Crystal  Symmetry  Case  Method  Remark  Result
LiLa2RuO6  #14  biaxial ε∥ = -0.75%, (100) plane  DFT-PBE  not the ground state  net moment 0.3 μB/atom
Rb2NaFe2F7  #139  -  PBE+U  -  theoretical gap between filled and empty bands at the mesh's k-points, which can be wider than the band gap (0 if under 0.1 eV) 3.03 eV
Mo3WS8  #44  +1.5% strain applied along the [100] axis  GFN1-xTB (tight binding)  doubtful: it relaxed to a cell whose proportions differ from the given one's by over 8%  theoretical smallest direct gap 1.183 eV
TaNb7P8  #10  -  MACE-MPA-0 (machine-learned potential)  without LO-TO splitting  top optical phonon 373 cm-1